Computed values

Crystal, Symmetry, Case, expt., Method, Theoretical smallest direct gap [eV]
Li3As, P6/mmm, -, -, PBEsol, 1.142
MgSnO2, P4mm, -, -, PBE, 1.951
RuIn3, P4_2/mnm, -, -, PBEsol, 0.591
AlIn4GaS6, -, free-standing 2D crystal, -, r2SCAN+D4, 2.400
MgCdZnO3, Cm, [010]–[001] shear strain: +4.5%, -, PBE+D3, 0.841
1T-HfS2, P-3m1, -1.5% biaxial strain in the (0001) plane, -, GW (G₀W₀@LDA), 2.665
normal spinel Mg2TiO4, -, at 10 gigapascals, -, PBE, 4.526
tetragonal CaTiO3, I4/mcm, -2.4% biaxial strain parallel to (001), "unstrained CaTiO3 (orthorhombic perovskite, Pnma): smallest direct gap = 3.5 eV (Gamma-Gamma, approximate)", r2SCAN, 2.797
SnWO5, Pm, -, -, GW (G₀W₀@PBE), 2.269
LaNaOS, P4/nmm, on the lattice of LaAgOS, -, LDA+U, 3.095
SnO, Cmc21, -, SnO (P4/nmm): smallest direct gap = 2.27 eV, r2SCAN+rVV10, 1.931
Mg2Cd4S3Se3, P3m1, -, -, PBEsol, 0.982